Within a learned potential, Ni8FeS8 (space group Fm-3m, cubic) (pair: Fe Ni) is found to have a lowest energy to swap two atoms with a machine-learned force field (MLFF-optimized cells, not reoptimized by DFT) of 0.19 eV and a machine-learned potential energy difference, lowest competing ordering minus the given structure, in cells relaxed by that potential and not by DFT (smallest cells, or any size if clearly below that structure) of 3 meV atom⁻¹.
Within a learned potential, Mn3SiO8 (space group P2) (pair: Mn Si) is found to have a lowest energy to swap two atoms with a machine-learned force field (MLFF-optimized cells, not reoptimized by DFT) of -0.08 eV and a machine-learned potential energy difference, lowest competing ordering minus the given structure, in cells relaxed by that potential and not by DFT (smallest cells, or any size if clearly below that structure) of -6 meV atom⁻¹.
Li2CoSnO4 (space group P2/c, monoclinic) (pair: Co Li) was studied in a learned potential, where its lowest energy to swap two atoms with a machine-learned force field (MLFF-optimized cells, not reoptimized by DFT) equals 0.33 eV and its machine-learned potential energy difference, lowest competing ordering minus the given structure, in cells relaxed by that potential and not by DFT (smallest cells, or any size if clearly below that structure) equals 6 meV atom⁻¹.